Computed values

| compound | symmetry | method | cell volume per atom [Å³ per atom] |
|---|---|---|---|
| molybdenum titanium silicide (Mo2TiSi3) | Amm2 | GGA-PBEsol | 14.0 |